Q: What does r²SCAN+rVV10 give for Cr2TaS6 (C2/m) (remark: metallic, and in good metals electrons carry most of the heat)?
A: The bulk over shear modulus is 1.86, the longitudinal sound speed is 3.80 km/s, the transverse sound speed is 2.12 km/s, the mean sound speed is 2.36 km/s, the Debye temperature is 263 K and the minimum lattice thermal conductivity is 0.63 W/(m K).

Task: estimate the DFT-r2SCAN result for Zr2CP (#194).
Answer: elastic constant (C11) 310 GPa, elastic constant (C12) 95.2 GPa, elastic constant (C13) 114 GPa, elastic constant (C33) 363 GPa and elastic constant (C44) 149 GPa

Task: estimate the DFT-r2SCAN result for ScNbIr2Bi2 intermetallic (#31).
Answer: mean electron mass 0.32 m_e

Q: What does DFT-r2SCAN give for Sr2ScRh4As3 (strontium scandium rhodium arsenide) (#115)?
A: The interband ε2 (0.5 eV) is 45, the interband ε2 (0.75 eV) is 47, the interband ε2 (1 eV) is 30, the interband ε2 (1.25 eV) is 17, the interband ε2 (1.5 eV) is 13 and the interband ε2 (2 eV) is 12.